First-principles data

- freestanding (100)-oriented ZrO2 thin film 6 cation layers thick, cut from the ferroelectric orthorhombic Pca2_1 phase, c-polar, 1×2 surface cell (51 Å²), clean faces, 1 Be_Zr + 1 V_O, in the middle of the film: PBEsol on r2SCAN+rVV10 geometries (remark: not checked against measurements; the doped film is only metastable; includes a rearrangement of a face) ΔE_sol per Be, B4 BeO → m-ZrO2 2.118 eV per Be, vacuum-level step change abs(ΔE_vac(doped) − ΔE_vac(undoped)) 0.19 eV
- unsupported 6-cation-layer Hf0.5Zr0.5O2 (101) slab cleaved from the tetragonal P42/nmc phase, hkl for a, b, c = 3.6, 3.6, 5.2 Å, Hf and Zr on alternating planes, no adsorbates, 1 Be_Hf and 1 V_O in each 45 Å² surface cell, dopants in the first subsurface cation layer: r2SCAN on r2SCAN+rVV10 geometries (remark: not checked against measurements; the doped film is only metastable) ΔE_sol per Be, B4 BeO → m-HfO2 1.425 eV per Be, change in vacuum-level offset upon doping (face nearer the dopants minus far face) -0.87 eV
- self-supporting (101)-cut sheet of tetragonal anatase (I41/amd) TiO2 made up of 6 layers of cations, 2 × 1 lateral supercell, no passivation, Be_Ti ×1 and V_O ×1 per 39 Å² cell, dopants in the outermost cation plane: PBEsol on r2SCAN+rVV10 geometries (remark: not checked against measurements) solution energy (taking up wurtzite BeO and giving off rutile TiO2) 1.378 eV per Be, change in vacuum-level offset upon doping (face nearer the dopants minus far face) 0.12 eV